Simulation summary

PBE0-D3(BJ)//ωB97X-D3(BJ) gives the electron-induced dipolar dissociation of gaseous Ru(OAc)$_{3}$ into Ru(OAc)$_{2}$⁺ and OAc⁻ (remark: not checked against measurements) a 0 K thermochemical limit for the reaction of 7.90 eV. PBEsol predicts that perovskite SrTiO3 with 1 Cd for Sr in 8 formula units (stress-free, space group C2, pseudocubic axes a ≤ b ≤ c) (remark: not checked against measurements) has a unit cell parameter a of 3.878 angstrom, a lattice constant b of 3.881 angstrom, a cell parameter along the c axis of 3.881 angstrom, a volume per f.u. of 58.40 Å³ and a mean interoctahedral B–X–B bond angle of 164.5 deg. HSE06 on r²SCAN geometries predicts that an O atom (neighbours Zn at 2.14 Å (which has 4 O), In at 2.22 Å (5 O), In at 2.26 Å (6 O), In at 2.28 Å (6 O); 3.08 Å from the defect) at an O vacancy (charge +1; the missing O was bonded to 4 In; nearest metals In at 1.9 Å, In at 2.2 Å, In at 2.7 Å, In at 2.7 Å and Zn at 3.1 Å) in amorphous indium zinc oxide with an atomic In:Zn ratio of 1:1 (remark: a learned potential made the glass; it may ionize in a larger cell; this form is never the stable one in HSE06) has a site-projected s spin magnetisation (PAW sphere) of 0.006 electrons and a p spin population ρ$_{p}$ inside the atom's PAW sphere of 0.045 electrons. HSE06 ΔSCF on r²SCAN+rVV10 geometries gives a surface Si atom (bonded to H and 2 Si, and to C of the adsorbate; 1.4 Å below the adsorbate-free surface's top heavy atom) beside reacted acetic acid (inserted into a surface Si-Si bond) on Si(100)-(2×1), with one OH and one H on each dimer, and every OH on the same side of the row (coverage 0.85 per nm²) (remark: other products may be lower) a BE(Si 2p3/2) relative to E$_{vac}$ of the surface prior to adsorption (single-line experimental calibration) of 104.13 eV and a Si 2p3/2 binding energy shift relative to the substrate peak of 0.44 eV. harmonic transition-state theory on r²SCAN+rVV10//rev-vdW-DF2 gives the reaction Co(iPr-amd)2* → Co(iPr-amd)* + iPr-amd* on Si-terminated CoSi2(111) (iPr-amd: N,N'-diisopropylacetamidinate) (remark: the same calculation in rev-vdW-DF2 missed its lab check on barriers; may be bound too weakly, as this method favours another spin; the barrier may be far too high, as the path may not begin at the reactant's lowest pose; DFT didn't follow the whole path) a log10 k$_{fwd}$ (s⁻¹) at 200 °C of -1.9, a log10 k$_{fwd}$ (s⁻¹) at 300 °C of 0.8, a log10 k$_{fwd}$ (s⁻¹) at 400 °C of 2.7, a 300 °C reverse rate constant per site at unit coverages, log10(k/s⁻¹) of -19.8 and a log10 of the reactive sticking coefficient at 300 °C of 0.0. r²SCAN gives an O atom (bonded to 1 In and 3 Zn; 3.06 Å from the defect) at an O vacancy holding one H (charge -1; as H on metal; the missing O was bonded to 4 Zn; nearest metals Zn at 1.5 Å, Zn at 1.7 Å, In at 2.1 Å, Zn at 2.7 Å and Zn at 3.3 Å) in amorphous indium gallium zinc oxide with an atomic ratio of In:Ga:Zn = 1:1:4 (remark: such values missed their lab check; a learned potential made the glass; it may ionize in a larger cell; metals trap two of the electrons, and in HSE06 such forms are almost never as stable as charge +1) an oxygen-17 quadrupolar coupling C_Q of 2.88 MHz and a quadrupole asymmetry parameter η of 0.45. r²SCAN+rVV10//rev-vdW-DF2 gives the reaction CH3C(CH2)OH* → CH3C(CH)OH* + H* on Ru(0001) (remark: the same calculation in rev-vdW-DF2 missed its lab check) a forward barrier E$_{a}$,fwd, referenced to the adsorbed reactant of 0.22 eV and an apparent activation energy relative to the gas-phase reactant of -1.65 eV. r²SCAN+rVV10 predicts that 4-atom tantalum cluster on the (110) surface of tungsten (without surface reaction) (remark: this method missed its lab check) has an energy of the heaped or upright form less the flat-lying form of 3.01 eV.